{"compound": "(110) cubic ZnPb surface", "space_group": "Pm-3m, No. 221", "system": "10.4 Å thick layer", "method": "WC", "density of states within about 0.2 eV of the Fermi energy [states/eV per atom]": 0.471}
{"compound": "CaCu2Si2", "space_group": "I4/mmm", "system": "(100) surface, 6.1 Å film", "method": "DFT (r2SCAN)", "density of states within about 0.2 eV of the Fermi energy [states/eV per atom]": 0.316}
{"compound": "(100) tetragonal LaAgAl3 surface", "space_group": "I4mm, No. 107", "system": "6.6 Å thick layer", "method": "DFT-PBE", "density of states within about 0.2 eV of the Fermi energy [states/eV per atom]": 0.559}
{"compound": "(11-20) trigonal WTiN2 surface", "space_group": "P-3m1, No. 164", "system": "8.6 Å thick layer", "method": "WC", "density of states within about 0.2 eV of the Fermi energy [states/eV per atom]": 0.452}